With RPBE ΔSCF on r2SCAN+rVV10 geometries, we obtain for a C atom (in C5CrO5; bonded to O and Cr; one of 4 alike) of reacted Cr(CO)6 (split into C5CrO5 (on Ni and Si) and CO (on Ni)) on clean NiSi(010) surface (indexed in Pnma with b as the shortest axis) (coverage 0.89 per nm²) (remark: its lab check passed, but had no case like this; the thin slab distorts; the surface is metastable, as it has a lower form; other products may be lower) a core-level C 1s binding energy (from the Fermi level, calibrated to one measured line) of 286.08 eV.
Calculations on a ferroelectric Pca2_1 Hf0.5Zr0.5O2(001) film sandwiched between Mo(110) electrodes under short-circuit conditions (8 cation planes thick, ordered alloy, at +1% biaxial strain, bcc Mo strained to fit the film, abrupt single-domain model, polarization counted from cubic fluorite) with r2SCAN+rVV10 (remark: not checked against measurements) yield an out-of-plane polarization in the film's middle as a share of the bulk's of 96 %.
With TASK on r2SCAN geometries, we obtain for heavily Si-doped GaN (P6₃mc) at a doping level of 9.2×10²⁰ cm⁻³ (2.08% of Ga replaced) (periodic array of neutral dopants, at the undoped r2SCAN lattice, no spin-orbit coupling) (remark: not checked against measurements) a Fermi level above the conduction band edge of 1.147 eV.
With r2SCAN+rVV10, we obtain for the TiF4/α-Al2O3(0001) adsorption system, bare surface (coverage 0.73 per nm², intact) (remark: not checked against measurements; partly dissociated, with a bond stretched by over 18%) an adsorption energy (negative if bound) of -4.55 eV.
With RPBE, we obtain for Al3Li (Pm-3m) (remark: not checked against measurements) a Schottky defect formation energy per formula unit (defects far apart) of 3.16 eV, an antisite pair formation energy (defects far apart) of 0.49 eV, a Al Frenkel pair formation energy (defects far apart) of 3.10 eV and a Li Frenkel pair formation energy (defects far apart) of 2.53 eV.
With r2SCAN+rVV10, we obtain for one CO molecule in low-k organosilicate glass (SiCOH) with a 1:3 CH3:Si ratio (Si30C10O55H30 supercell) (at one cell's lowest site, centred 3.34 Å from the nearest atom of the undisturbed glass, closest contact C to H 2.93 Å) (remark: not checked against measurements; the glass is a bond-switching model) a solution energy (from the free gas, negative if bound) of -0.28 eV and a zero-point correction to the solution energy of 0.02 eV.
With r²SCAN, we obtain for an O atom (bonded to 1 In, 1 Ga and 1 Zn; 2.87 Å from the defect) at interstitial H (charge +1; as a hydroxyl; nearest metals Zn at 2.3 Å, Zn at 2.5 Å, Zn at 2.5 Å, In at 2.6 Å and In at 2.7 Å) in amorphous In-Ga-Zn oxide (In:Ga:Zn = 3:1:2) (remark: such values missed their lab check; a learned potential made the glass; the sign means little, as η is near 1) a quadrupole coupling C_Q of ¹⁷O of -5.19 MHz and a field-gradient asymmetry η of 0.91.
Calculations on the gas-phase dissociative electron attachment e⁻ + Ru(CO)4(OH2) → Ru(CO)3(OH2)⁻ (as loosely held pieces) + CO with B2GP-PLYP-D3(BJ)//ωB97X-D3(BJ) (remark: not checked against measurements) yield a thermochemical threshold energy at 0 K of -0.27 eV.
Calculations on the protolytic elimination of HF from RuOF4 + N2H4 to form RuO(NH2NH)F3 in the gas phase with PBE0-D3(BJ)//ωB97X-D3(BJ) (remark: the same calculation in ωB97M-V missed its lab check on activation energies) yield an activation enthalpy at 298 K (from separated reactants, singlet path) of -78.1 kJ/mol.
Calculations on the aqueous cleavage of the Sn-O bond of Sn(OH)3-OSn(OH)3 (a cluster model of SnO2) by oxalic acid (3 further explicit waters, etchant at 1 mol/L, a path on which the metal first binds the new group) with r2SCAN-D4/SMD//B3LYP-D4 (remark: this method missed its lab check; includes the metal's uptake of water; the metal may hold too few waters; forms with a further bridge, which can be much lower, were left out) yield a Gibbs energy of the reactant complex relative to the separated reactants (25 °C) of -55.1 kJ/mol, a Gibbs energy of the first transition state relative to the separated reactants (Sn-O forms and H transfer, 25 °C) of -37.7 kJ/mol, a Gibbs energy of the first intermediate relative to the separated reactants (with the bond whole and a new group other than water on the metal, 25 °C) of -89.4 kJ/mol, a Gibbs energy of the second transition state relative to the separated reactants (H transfer, 25 °C) of -83.4 kJ/mol, a Gibbs energy of the second intermediate relative to the separated reactants (with the bond whole and a new group other than water on the metal, 25 °C) of -81.8 kJ/mol and a Gibbs energy of the third transition state relative to the separated reactants (Sn-O forms, 25 °C) of -77.6 kJ/mol.
Calculations on (111) cleavage through a layer of substitutional Ir on Cu sites in Cu (Fm-3m, No. 225) (4.52 Ir per nm² or 1 per 4 primitive cells of the plane, neutral cell, cut between atomic planes 2.06 Å apart, with Ir in the crystal before cleaving) with r²SCAN yield a Bader charge of Ir of -0.68 e, a shortest Ir-Cu distance of 2.527 Å and an expansion normal to the sheet of 0.08 Å.
With PBE0-D3(BJ)//ωB97X-D3(BJ), we obtain for gaseous CuH(acac) (name: (acetylacetonato)hydridocopper) (remark: not checked against measurements) a vertical ionization energy of 8.77 eV and an adiabatic ionization energy (the cation is rearranged) of 6.47 eV.